First-principles data

AgCd2GaS2Se2 (Pm, no. 6), Ge substituting for Ga (Ge(Ga)), 1 out of 4 by r²SCAN+SOC (remark: doubtful: it includes the strain energy of another functional's geometry) -> substitution energy 1.0 eV
Ag3AsSe4 (1 0 0) surface (Pmn21, no. 31), thickness t = 15.9 Å by DFT-HSE06 -> ionization potential 5.4 eV
In6S5Se3 (R3m, no. 160), Cd substituting for In (Cd(In)) (next to 4 S), 1 out of 12 by r²SCAN+SOC -> density of states within about 0.4 eV of the Fermi level 0.253 states/eV per atom
Al5BaNiPt (Imm2, no. 44) by DFT-HSE06 -> density of states within about 0.2 eV of the Fermi level 0.260 states/eV per atom
CuIn2NiPd (P3m1, no. 156), neutral Ni vacancy defect (Vac(Ni)), periodic cell with 30 atoms by r²SCAN-L -> density of states within about 0.4 eV of the Fermi level 0.483 states/eV per atom
Ag4ScTi (1 0 1) surface (P4/mmm, no. 123), thickness t = 12.8 Å by DFT-PBEsol -> calculated band gap 0.0 eV
ScPt9Sn2 (P4/mmm), Ge substituting for Sn, 1 in 4 by DFT-PBEsol -> substitution energy 0.6 eV
AgAu12Pt3 (P4/mmm, no. 123), Zn substituting for Au (Zn(Au)) (site 4 of 5), 1 out of 24 by SG4 -> density of states within about 0.4 eV of the Fermi level 0.348 states/eV per atom
Ag2Au3In3 (P63/mcm, no. 193), Zn substituting for Ag (Zn(Ag)), 1 out of 8 by DFT-HSE06 -> density of states within about 0.4 eV of the Fermi level 0.245 states/eV per atom
BiCsGaH (11-20) surface (P3m1, no. 156), thickness t = 13.6 Å by AM05 -> ionization potential 3.3 eV
H6Mg2Sr (10-11) surface (P-31m, no. 162), thickness t = 10.0 Å by DFT-HSE06 -> calculated band gap 4.1 eV
Ti4Nb4Ir (I4/mmm), (100) surface, 9.6 Å film by r²SCAN+SOC -> work function 3.5 eV